Task: estimate the HSE06 result for Cd4Zn2STe5 [P1, no. 1].
Answer: calculated largest Eg near the Fermi energy 1.468 eV and calculated energy of the lowest unoccupied state relative to the highest occupied state 1.468 eV

Task: estimate the r2SCAN result for BeCdSe2 [Pna21, no. 33].
Answer: hole conductivity effective mass (directional harmonic mean) 0.423 m0

Task: estimate the r2SCAN result for SiGe4C3 [I-42m, no. 121].
Answer: elastic stiffness c44 145.1 GPa, enthalpy of mixing ΔH_mix from the I-42m end members Si5C3 and Ge5C3 70.29 meV/atom, Poisson's ratio from the Hill-averaged bulk and shear moduli 0.181, Vickers hardness (empirical model) 17.73 GPa, aggregate compressional wave velocity VP 7.594 km/s and shear sound speed (polycrystalline) 4.739 km/s

Task: estimate the vdW-DF-cx result for Pd6AgGa2 [Fmmm, no. 69].
Answer: electronic density of states near the Fermi level (within about 0.4 eV) 0.367 states/eV per atom

Task: estimate the MACE-MPA-0 (machine-learned potential) result for FePd3Au [C2/c, no. 15].
Answer: frequency of the lowest Γ-point optical mode (negative values denote imaginary frequencies) 48.84 1/cm

Task: estimate the PET-OMat-S (machine-learned potential) result for CuHgInTe3 [Cm, no. 8].
Answer: volume 33.0 Å³/atom

Task: estimate the WC result for a Pb substitutional on Ga in Ga2Te5 [I4/m, no. 87] (1 out of 16) (remark: doubtful: the moment doesn't fit the electron count, so bands are partly filled on this k-mesh).
Answer: net spin magnetic moment per cell 0.628 μB and highest spin moment of any atom 0.093 μB

Q: What does optB88-vdW give for a Na substitutional on Zr in CrB-type ZrAl (1 out of 12)?
A: The electronic density of states near the Fermi level (within about 0.4 eV) is 0.788 states/eV per atom.

Q: What does HSEsol give for neutral Ta on the Nb site in ordered Ta0.5Nb0.5As [Imm2, no. 44] (biaxially strained by -2.4% in the (001) plane (tetragonal {001}), cell of 36 atoms)?
A: The calculated energy of the lowest unoccupied state relative to the highest occupied state is 0.000 eV.

Task: estimate the HSE06 result for a neutral Ni-site vacancy in ScNi4Au [F-43m, no. 216] (24-atom host supercell).
Answer: electronic density of states near the Fermi level (within about 0.4 eV) 0.346 states/eV per atom, DOS spin polarization near EF -37.81 %, net spin magnetic moment per cell 6.291 μB and highest spin moment of any atom 0.721 μB

Task: estimate the r2SCAN result for LaCrCl6 [Fm-3m, no. 225].
Answer: net spin moment 0.38 μ_B/atom

Q: What does PBEsol give for neutral Hf on the Pt site (site 2 of 2) in ScHfPt4Si2 [Amm2, no. 38] (32-atom simulation cell, with respect to the elemental phases)?
A: The energy of formation is 1.84 eV.

Task: estimate the PBEsol result for the (11-20) surface of PbSnO3 [R-3c] (5.8 Å film).
Answer: specific surface energy 0.44 J/m2

Q: What does PBEsol give for a (0001) slab of Ti3AsSe3 [P63/m, no. 176] (8.8 Å thick film)?
A: The electronic density of states near the Fermi level (within about 0.2 eV) is 1.036 states/eV per atom.

Task: estimate the r2SCAN result for MoCoGa [F-43m, no. 216] (remark: doubtful: the gap is so narrow that the bands may be crossed or inverted).
Answer: calculated VBM–CBM gap 0.07 eV

Task: estimate the PBEsol result for a Zn substitutional on Au in PdAu [C2/m, no. 12] (1 out of 18).
Answer: electronic density of states near the Fermi level (within about 0.4 eV) 0.868 states/eV per atom

Q: What does r²SCAN+SOC give for TiTaCu [P4/nmm]?
A: The electronic density of states near the Fermi level (within about 0.4 eV) is 0.905 states/eV per atom.

Q: What does LDA give for a neutral Sr vacancy (12-fold site) in SrYO [P-1] (36-atom cell)?
A: The electronic density of states near the Fermi level (within about 0.4 eV) is 0.764 states/eV per atom.

Task: estimate the PET-OMat-S (machine-learned potential) result for a neutral K-site vacancy in KAgCdS2 [P2/c, no. 13] (30-atom simulation cell, with respect to the elemental phases).
Answer: energy of formation 2.64 eV

Q: What does r2SCAN give for a (10-10) slab of Sc2HfB6 [P6/mmm, no. 191] (4.7 Å thick film)?
A: The electronic density of states near the Fermi level (within about 0.2 eV) is 0.371 states/eV per atom.

Task: estimate the B1WC result for GaAl5P6 [P31m, no. 157].
Answer: calculated largest Eg near the Fermi energy 2.519 eV and calculated energy of the lowest unoccupied state relative to the highest occupied state 2.519 eV

Q: What does PET-OMAD-S (machine-learned potential) give for Ga2AlTe4 [I-42m, no. 121]?
A: The enthalpy of formation is -0.23 eV atom⁻¹.

Task: estimate the vdW-DF-cx result for CaMnIrO4 [P2/m, no. 10].
Answer: calculated VBM–CBM gap 0.00 eV

Task: estimate the r²SCAN+SOC result for the (11-20) surface of InSnSb [R3m] (4.2 Å film).
Answer: WF 4.54 eV

Q: What does r2SCAN give for ordered Al1.5In0.5O3 [C2/m, no. 12]?
A: The hole conductivity effective mass (directional harmonic mean) is 2.214 m0.

Task: estimate the r2SCAN result for a (100) slab of LaCuIrGe2 [I-4m2, no. 119] (8.3 Å thick film).
Answer: WF 3.64 eV

Q: What does HSE06 give for a (001) slab of BaSe3 [Cmcm, no. 63] (11.7 Å thick film)?
A: The specific surface energy is 0.19 J/m2.

Q: What does PET-OMat-S (machine-learned potential) give for the (010) surface of GaAl4P4As [Cm] (3.9 Å film)?
A: The specific surface energy is 0.65 J/m2.

Q: What does r²SCAN+D3(BJ) give for PtTiNb2S8 [P3m1, no. 156]?
A: The electronic density of states near the Fermi level (within about 0.4 eV) is 0.370 states/eV per atom.

Q: What does r²SCAN+SOC give for TiV2WN2 [Imm2, no. 44]?
A: The electronic density of states near the Fermi level (within about 0.2 eV) is 0.721 states/eV per atom.

Task: estimate the PBEsol result for the (100) surface of BaMnCoP2 [I-4m2] (5.7 Å film).
Answer: electronic density of states near the Fermi level (within about 0.2 eV) 0.697 states/eV per atom, DOS spin polarization near EF -12.90 % and highest spin moment of any atom 2.786 μB

Q: What does r2SCAN give for a (10-11) slab of Pd2Ni3 [R-3m, no. 166] (9.0 Å thick film)?
A: The specific surface energy is 1.81 J/m2.